Ga1 Ir7 (#225) / PBEsol / modulus of rigidity (Hill average) 191.0 GPa / Hill-averaged Young's modulus 484.9 GPa / elastic tensor component C11 540.2 GPa / elastic tensor component C12 255.2 GPa / elastic tensor component C44 232.4 GPa / ν_VRH 0.269
C10H8N2O2Te (#2) / rVV10 / modulus of rigidity (Hill average) 4.58 GPa / Hill-averaged Young's modulus 12.51 GPa / ν_VRH 0.365
Cs1 Hg2 Sb2 Tl1 (#164) / MACE-MPA-0+D3(BJ) (machine-learned potential) / modulus of rigidity (Hill average) 9.72 GPa / Hill-averaged Young's modulus 25.32 GPa / elastic tensor component C11 52.42 GPa / elastic tensor component C12 27.97 GPa / elastic tensor component C13 19.63 GPa / elastic tensor component C33 15.39 GPa
Al4 C1 N2 Se1 (#121) / SevenNet-l3i5 (machine-learned potential) / modulus of rigidity (Hill average) 60.52 GPa / Hill-averaged Young's modulus 158.0 GPa / elastic tensor component C11 177.6 GPa / elastic tensor component C12 97.38 GPa / elastic tensor component C13 120.0 GPa / elastic tensor component C33 198.2 GPa
Hg1 Se4 Te2 Zn5 (#157) / SevenNet-l3i5 (machine-learned potential) / modulus of rigidity (Hill average) 18.59 GPa / Hill-averaged Young's modulus 49.57 GPa / elastic tensor component C11 74.30 GPa / elastic tensor component C12 40.21 GPa / elastic tensor component C13 31.02 GPa / elastic tensor component C33 92.46 GPa
Nb3Ta2W3 (Immm) / PET-MAD-S 1.6 (machine-learned potential) / modulus of rigidity (Hill average) 50.40 GPa / Hill-averaged Young's modulus 136.3 GPa / ν_VRH 0.353 / polycrystalline P-wave velocity 3.932 km s⁻¹ / transverse sound velocity v_t of the polycrystalline aggregate 1.876 km s⁻¹ / Debye temperature from elastic wave velocities 243.0 K
Al8 Ni1 Ta2 Ti1 (#69), Fmmm ordering, 100% unlike pairs / PET-OMat-S (machine-learned potential) / modulus of rigidity (Hill average) 64.22 GPa / Hill-averaged Young's modulus 163.8 GPa / largest normal-mode wavenumber at the simulation cell's Brillouin-zone center 398.8 cm^-1 / configurational energy (Pmm2 ordering taken as zero) 22.65 meV/atom / ν_VRH 0.275 / polycrystalline P-wave velocity 5.830 km s⁻¹
BaGa2O4 (Pnma) / SevenNet-0 (machine-learned potential) / modulus of rigidity (Hill average) 34.87 GPa / Hill-averaged Young's modulus 94.33 GPa / ν_VRH 0.352 / polycrystalline P-wave velocity 4.991 km s⁻¹ / transverse sound velocity v_t of the polycrystalline aggregate 2.382 km s⁻¹ / Debye temperature from elastic wave velocities 337.9 K
Ag1 Ga2 Mn1 (#123) / MACE-MPA-0 (machine-learned potential) / modulus of rigidity (Hill average) 19.22 GPa / Hill-averaged Young's modulus 53.55 GPa / elastic tensor component C11 157.4 GPa / elastic tensor component C12 41.52 GPa / elastic tensor component C13 63.94 GPa / elastic tensor component C33 105.0 GPa
Cs4RbAuO2Se (P4/mmm) / SevenNet-0 (machine-learned potential) / modulus of rigidity (Hill average) 7.78 GPa / Hill-averaged Young's modulus 20.28 GPa / elastic tensor component C11 31.47 GPa / elastic tensor component C12 7.18 GPa / elastic tensor component C13 9.23 GPa / elastic tensor component C33 42.32 GPa
S5 Te1 Ti1 W2 (#8) / PET-MAD-S 1.6+D3(BJ) (machine-learned potential) / modulus of rigidity (Hill average) 24.59 GPa / Hill-averaged Young's modulus 61.67 GPa / ν_VRH 0.254
Mg4Pd3Zn (R-3m) / PET-OMat-S (machine-learned potential) / modulus of rigidity (Hill average) 26.29 GPa / Hill-averaged Young's modulus 71.18 GPa / elastic tensor component C11 137.8 GPa / elastic tensor component C12 61.64 GPa / elastic tensor component C13 44.70 GPa / elastic tensor component C33 152.5 GPa